Computed values

HSE06+D3 gives ordered Sr0.5Ca0.5I2 (P2/m) (biaxially strained by -1% in the (100) plane) a longest distance from I to its first shell of neighbours of 3.269 Å and a strain normal to the (100) plane of 0.819 %.

r2SCAN+D3(BJ) predicts that LuBrI2 (P2_1/m) (biaxially strained by +1.5% in the (010) plane) has a longest distance from I to its first shell of neighbours of 3.027 Å and a strain normal to the (010) plane of -0.266 %.

HSE06+D3 predicts that CaClI (C2/m) (at 1.5 GPa) has a longest distance from I to its first shell of neighbours of 3.110 Å and a change in volume of -9.516 %.

HSE06+D3 predicts that mercury(II) iodide (HgI2) (Cmc2_1) (pressure: 0.5 GPa) has a longest distance from I to its first shell of neighbours of 2.638 Å and a change in volume of -7.508 %.

HSE06+D3 gives GaCl2I (C2/m) (at 3 GPa) a longest distance from I to its first shell of neighbours of 2.450 Å and a change in volume of -23.42 %.

r²SCAN predicts that K2CaIBr3 (Cm) (+3% uniaxial strain parallel to [010]) has a longest distance from I to its first shell of neighbours of 3.104 Å and a mean transverse strain of -0.904 %.

r²SCAN predicts that ordered PtI0.5Br1.5 (P1) (biaxially strained by -1% in the (001) plane) has a longest distance from I to its first shell of neighbours of 2.619 Å and a strain normal to the (001) plane of 1.209 %.

r2SCAN+D3(BJ) predicts that I8BrCl3 (P1) (biaxially strained by -0.75% in the (100) plane) has a longest distance from I to its first shell of neighbours of 3.607 Å and a strain normal to the (100) plane of 0.564 %.

HSE06+D3 predicts that LaBrI2 (Cmcm) (biaxially strained by -1.5% in the (010) plane) has a longest distance from I to its first shell of neighbours of 3.373 Å and a strain normal to the (010) plane of 0.859 %.